Calculated properties

Within r2SCAN, Mg₄Re₂₅ [No. 217] is found to have a cell volume per atom of 15 Å³/atom. CsYS2 [R-3m] was studied in the study of doping limits (r2SCAN+rVV10, against HSE06's band edges), where its p-type Fermi-level pinning energy above the valence-band maximum equals -0.22 eV and its n-type doping limit below the conduction band minimum equals -0.99 eV. Within r2SCAN, CoSn-type PtTl (10-13) is found to have a surface energy of 0.7 J/m^2. Within HSE06, SrCuMgGaSe4 [I-4] is found to have a calculated electronic band gap of 1.9 eV. Within PBEsol, Ti₁₃Pt₁₉N₆ [No. 221] is found to have a total magnetic moment per atom of 0.0 μB/atom. Tl₂WO₆ [No. 13] was studied in HSE06, where its formation energy per atom equals -1.2 eV atom⁻¹. B5C2N5 [P2/c] was studied in r2SCAN, where its cell volume per atom equals 9 Å³/atom. Cu3WO6 [Pa-3] was studied in r2SCAN, where its formation energy per atom equals -1.4 eV atom⁻¹. Within r2SCAN, Pd₅Tl₃ (011) [No. 57] is found to have a work function φ of 4.3 eV. LaYB₂O₆ [No. 2] was studied in r2SCAN, where its calculated electronic band gap equals 5.4 eV. Within r2SCAN, Li₂VF₆ (20-1) [No. 12] is found to have a semilocal ionization energy of 7.19 eV and an electron affinity Eea calculated with a semilocal XC functional of 6.48 eV. The (11-1) surface of LiCaAlN2 [P-1] was studied in r2SCAN (remark: may be polar), where its surface energy equals 1.4 J/m^2. NdAl₃C₃ (20-21) [No. 194] was studied in r2SCAN, where its surface energy equals 1.6 J/m^2. Within r2SCAN, Ba₂Ir₃O₁₀ (001) [No. 12] is found to have a surface energy of 0.8 J/m^2. Within r2SCAN, BeCdGe₂As₄ (210) [No. 7] is found to have a surface energy of 0.6 J/m^2. Within r2SCAN, Pt6InGa5 [Pmmn] is found to have a total magnetic moment per atom of 0.0 μB/atom. NaY₂S₃ (10-10) [No. 194] was studied in r2SCAN, where its surface energy equals 0.7 J/m^2. Within r2SCAN, MgBeF4 [I41/amd] is found to have a K0 of 111 GPa. Cu₃Be₈Si [No. 160] was studied in r2SCAN, where its formation energy per atom equals 0.0 eV atom⁻¹. Zn₂NiO₄ [No. 91] (gap: HSE06, wavelength: 589, thickness: 500) was studied in r2SCAN with independent particles and HSE06's gap, where its variation of the optical absorption onset with polarisation equals 0.05 eV, its α(589 nm) equals 0.00 per μm, its photovoltaic efficiency limit for an absorber thickness of 500 nm equals 14.8 % and its IPA optical dielectric constant equals 7.23. Within r2SCAN, Ca₃MgBi₂I₂ [No. 9] is found to have a formation energy per atom of -1.2 eV atom⁻¹. NiCu₆Sn₂ [No. 156] was studied in r2SCAN, where its K0 equals 140 GPa. Within HSE06, LaAgAlTaO6 [P4/nmm] is found to have a calculated electronic band gap of 4.5 eV. The (01-12) surface of Ba2InPaO6 [R-3] was studied in r2SCAN, where its surface energy equals 1.0 J/m^2. Experiment gives V2O5 (Pmmn) a density of 3.4 g/cm³ (given as relative density) and a cohesive energy of 5.6292 eV per atom (0 K). Within r2SCAN, V₂O₅ [No. 135] is found to have a density of 2.94 g/cm³, an energy relative to the most stable decomposition products of 21 meV per atom and a cohesive energy (E_coh) of 5.82 eV atom⁻¹. TlPaO3 [Pm-3m] was studied in r2SCAN+rVV10, where its formation energy per atom equals -3.0 eV atom⁻¹. FeCo₂Ga₄ (213) [No. 139] was studied in r2SCAN, where its surface energy equals 1.5 J/m^2. Nb₃Ni₆Al₂ (111) [No. 229] (no spin) was studied in r2SCAN, where its surface energy equals 2.5 J/m^2. KAlF4 [P4/mbm] was studied in r2SCAN+rVV10, where its total magnetic moment per atom equals 0.0 μB/atom. Fe₂Ti₃O₉ [No. 15] was studied in r2SCAN, where its K0 equals 213 GPa. HfTi₂AlN (001) [No. 63] was studied in r2SCAN, where its surface energy equals 2.1 J/m^2. The (100) surface of Ba2ZnP2 [Ibam] was studied in the study of adsorption in HSE06+D4 (starting from r2SCAN's structures), where its E_ads of CO (HSE06+D4) equals -0.41 eV.